First-principles data

Task: estimate the PBE result for CoZnO2 in P3m1, No. 156 (biaxial ε∥ = +0.75%, (0001) plane) (remark: not the ground state).
Answer: magnetic moment per atom 0.75 μB/atom

Task: estimate the PBEsol result for double perovskite Ba2CoMoO6 ((001) biaxial strain, ε∥ = +2%, ε⊥ = 0).
Answer: magnetic moment per atom 0.30 μB/atom

Task: estimate the PBE result for VNbO4 in P21/c, No. 14 (spin-polarized, FM).
Answer: magnetic moment per atom 0.33 μB/atom

Task: estimate the PBE result for FeNbAs2Cl2 in P-6m2, No. 187 (alternating spin-up and spin-down (10-10) planes).
Answer: magnetic moment per atom 0.00 μB/atom

Q: What does rev-vdW-DF2 give for CrVS4 in P-6m2, No. 187 ((0001) biaxial strain, ε∥ = +1.5%, ε⊥ = 0)?
A: The magnetic moment per atom is 0.11 μB/atom.

Task: estimate the vdW-DF-cx result for Fe2Co6NiSi3 in I4/mmm (+2% uniaxial strain along [100]).
Answer: magnetic moment per atom 0.99 μB/atom

Q: What does PBE give for BaFe2SnO6 in P4/mmm, No. 123?
A: The magnetic moment per atom is 0.67 μB/atom.

Q: What does LDA give for NbCoAl2 in P4/mmm (spins ferromagnetic)?
A: The magnetic moment per atom is 0.00 μB/atom.

Task: estimate the RPBE result for Ti3CrN in Pm-3m (at 1.5 GPa).
Answer: magnetic moment per atom 0.31 μB/atom

Q: What does rev-vdW-DF2 give for CrBr2 in P-1, No. 2?
A: The magnetic moment per atom is 0.00 μB/atom.

Q: What does PBEsol give for BaCo2Bi2O in P4/mmm, No. 123 (biaxial ε∥ = -1.5%, (001) plane)?
A: The magnetic moment per atom is 0.52 μB/atom.

Q: What does PBEsol give for Fe3Mn in P4/mmm?
A: The magnetic moment per atom is 1.80 μB/atom.

Q: What does r2SCAN give for MoFe2Al in I4/mmm, No. 139 (biaxial ε∥ = -1.5%, (001) plane)?
A: The magnetic moment per atom is 0.00 μB/atom.

Q: What does PBEsol give for CuFePt2F12 in P-1, No. 2 (uniaxial ε_[100] = -2.25%, ε⊥ = 0)?
A: The magnetic moment per atom is 0.31 μB/atom.

Q: What does rev-vdW-DF2 give for MnBi2P2I2 in R-3m?
A: The magnetic moment per atom is 0.71 μB/atom.

Q: What does LDA give for Mn2NiGaN in P4/mmm (+3.6% shear strain between [001] and [100])?
A: The magnetic moment per atom is 0.58 μB/atom.